* Ti₂NbSb (P4/mmm): MS-PBEl calculated band gap 0.00 eV
* CrNb2CN2 (Immm), +1.5% biaxial strain in the (010) plane: r²SCAN calculated band gap 0.00 eV
* NbAg₃ (P4/nmm): r2SCAN-L calculated band gap 0.00 eV
* GaAl₂As₃ (C222₁), fixed GaAl₂P₃ cell: GW (G₀W₀@PBE) calculated band gap 1.65 eV
* SiC (I2₁2₁2₁), under an applied pressure of 5 GPa: vdW-DF2 (remark: doubtful: the gap is so narrow that the bands may be crossed or inverted) calculated band gap 0.12 eV [experiment: SiC (2H, P63mc) at ambient pressure: band gap = 3.3 eV (298 K, indirect, approximate)]
* Ti2MoAl2 (Amm2): AM05 calculated band gap 0.00 eV
* Na₂PtO₂ (P3̄m1): PBEsol+SOC calculated band gap 0.00 eV
* CaAg₂S₂ (P3̄m1): r2SCAN50 calculated band gap 4.47 eV
* La2YAlO6 (R-3): r2SCAN+rVV10 calculated band gap 4.84 eV
* MgCdHg₂S₄ (Cm): HSE06 calculated band gap 1.46 eV
* VTa2NbC4 (P4/mmm): HSEsol calculated band gap 0.00 eV
* ZrRuCoAl (F4̄3m): HISS calculated band gap 1.00 eV
* Y₆N₃S₂O (C2/m): HSE12s+SOC calculated band gap 0.00 eV
* MgY₂Te₄ (R3̄m), fixed MgBi₂Te₄ cell: r2SCAN+D3(BJ) calculated band gap 1.54 eV
* Pb₂HgSnS₄ (Pmm2): rev-vdW-DF2 calculated band gap 0.00 eV
* Ba₂Ag (P3̄m1): PBEsol calculated band gap 0.00 eV